rhombohedral CMoNTi [R3m] / r²SCAN / average DOS within approximately ±0.2 eV of the Fermi level: 0.367 states/eV per atom / ⟨vF⟩: 5.506 10⁵ m/s
tetragonal Fe6InSb [P4/mmm], biaxial ε∥ = +1.2%, (001) plane / LDA / average DOS within approximately ±0.2 eV of the Fermi level: 0.971 states/eV per atom / degree of spin polarisation around EF: -71.94 % / maximum local spin moment: 2.322 μB / magnetocrystalline anisotropy energy (positive for an easy axis): -0.036 meV atom⁻¹ / magnetocrystalline anisotropy energy per unit volume (positive values favor an easy axis): -0.451 MJ/m³ / orbital magnetic moment of the most magnetic element: 0.062 μB
PdPtSi2 [P4mm], -1% uniaxial strain along [100] / GGA-PBEsol / average DOS within approximately ±0.2 eV of the Fermi level: 0.189 states/eV per atom / ⟨vF⟩: 7.348 10⁵ m/s / ΔE vs. the undeformed cell: 0.473 meV atom⁻¹ / stress along the uniaxial loading direction (positive for tension): -1.022 GPa
rhombohedral S2W [R-3m] / optB88-vdW / average DOS within approximately ±0.2 eV of the Fermi level: 0.400 states/eV per atom / ⟨vF⟩: 4.430 10⁵ m/s